Compound; Space group; System; Method; Remark; net spin moment [μB per atom]
Ti₂VO₆; Pnnm; (100) face, 7.0 Å thick layer; DFT (r2SCAN); -; 0.1
GdBiO₄; P2₁/c; -; BEEF-vdW; -; 1.2
CoMnS₃; P2₁/m; (010) face, 11.4 Å thick layer; DFT (PBEsol); doubtful; 0.3
MnSeTe; P3m1; freestanding sheet, layer count 3; DFT-LDA; -; 0.8
corundum-type V₂O₃; R-3c; (10-11) face, 6.0 Å thick layer; DFT (PBEsol); -; 0.8
Co3Cu4; Imm2; (010) surface, 8.9 Å film; BLYP; -; 0.7
PtFeO₂; R-3m; -; DFT (r2SCAN); -; 1.2
Ta₂NbCoWMo₄; Cm; -; DFT (r2SCAN); -; 0.2
MoMnFeGa; F-43m; (110) face, 6.1 Å thick layer; DFT (PBEsol); -; 0.5
Co₂Pt; C2/m; (100) face, 3.9 Å thick layer; PBEsol+SOC; -; 1.4
KLaYMnO₅; Imm2; -; DFT (r2SCAN); -; 0.4
YFeF6; C2/m; (100) surface, 10.5 Å film; hybrid DFT (HSE06); -; 0.6
Fe₃Co₂Pd; P4/mmm; (110) face, 5.8 Å thick layer; DFT (PBEsol); -; 2.1
HfFeRhAl; -; (110)-oriented slab, thickness ≈ 9 Å, In substituted for the outermost Al; hybrid DFT (HSE06); -; 0.3
LaGd5PtMg2; Amm2; -; DFT (PBEsol); -; 4.2
Fe₂P₂O₇; C2/m; (010) face, 4.0 Å thick layer; DFT (r2SCAN); -; 0.7
Cd₄MnS₄Se; I-4; (100) face, 9.2 Å thick layer; hybrid DFT (HSE06); -; 0.5
RhAg₂F₈; C2/m; (001) face, 8.7 Å thick layer; DFT-LDA; -; 0.1
FeNb2TeS5; Cm; -; rVV10; -; 0.2
Co₂ZnAl₃; P4/mmm; (101) face, 10.9 Å thick layer; N12; -; 0.1
NpAs₂; P4/nmm; (100) face, 9.8 Å thick layer; DFT (r2SCAN); -; 1.0
Tl2MnSiSe4; I-42m; -; r²SCAN+rVV10; not the ground state; 0.6
MnAu₂Ga; Fm-3m; -; hybrid DFT (HSE06); -; 1.1
Hf₂MnFe₃; R-3m; -; DFT (r2SCAN); -; 1.2